Simulation summary

At the LDA level, 1T-HfS2 (P-3m1) shows an electron effective mass of 0.52 electron masses.
According to PBE, monoclinic InGaO3 (No. 12) (at 16 gigapascals) has an electron effective mass of 0.21 electron masses.
According to PBE, Zr3Si5C8 (P3m1) (+2% uniaxial strain along [0001]) has an electron effective mass of 0.85 electron masses.
At the PBE level, tetragonal BaSrTi2O6 (No. 123) shows an electron effective mass of 0.58 electron masses.
According to PBE, GeSi2 (Cm) (at 4 GPa) (remark: doubtful) has an electron effective mass of 0.28 electron masses.
According to r2SCAN, KInP2S7 (C2) (remark: doubtful) has an electron effective mass of 1.77 electron masses.
At the PBE level, rhombohedral GaAlP2 (No. 160) shows an electron effective mass of 0.33 electron masses.
At the PBEsol level, hexagonal Y2InGaO6 (No. 187) ((0001)-plane biaxial strain: +2%, cell clamped out of plane) shows an electron effective mass of 0.36 electron masses.